Task: estimate the DFT (PBEsol) result for adsorbed atomic O on the (111) surface of Cu [Fm-3m] (unreconstructed, with the A step (close-packed, with a square microfacet), on the vicinal (557) surface with terraces 12.4 Å wide, one O per 7.6 Å of step, with O at the step, in an fcc hollow, bonded to 2 Cu of the step's foot and 1 Cu of the terrace).
Answer: height relative to the unrelaxed step edge -0.78 Å, Δx from the unrelaxed step edge (+x towards the lower terrace) 2.08 Å and shortest O-Cu interatomic distance 1.92 Å

Task: estimate the DFT (PBEsol) result for adsorbed C* on the (0001) facet of Ru [P63/mmc] (unreconstructed vicinal (01-19) surface, close-packed A-type step (square microfacet), alternating A and B steps, average terrace width 10.5 Å, one C per 8.1 Å of step length, C in an fcc hollow site at the step, bound to 2 terrace and 1 step-foot Ru atoms).
Answer: height relative to the unrelaxed step edge -1.03 Å, Δx from the unrelaxed step edge (+x towards the lower terrace) 3.20 Å and shortest C-Ru interatomic distance 1.92 Å